DFT results

CdHgSeTe [Pmm2] / PBEsol+D3(BJ) / atomic volume: 30 A^3/atom